Q: What does r²SCAN+rVV10 give for an F atom (bonded to Ir of the surface; one of 2 alike) of reacted XeF2 (split into Xe (on Ir) and 2 × F (on Ir)) on 0.25 ML O(fcc)/Ir(111)-(2×2) (θ = 0.98 nm⁻²) (remark: other products may be lower)?
A: The interatomic distance of the F-Ir bond (adsorbate to substrate) is 1.94 angstrom and the height along the surface normal, measured from the adsorbate-free slab's topmost heavy atom is 0.7 angstrom.